Computed values

[DFT-r2SCAN] CsSbF6 (R-3m): magnetization M = 0.0 μ_B/atom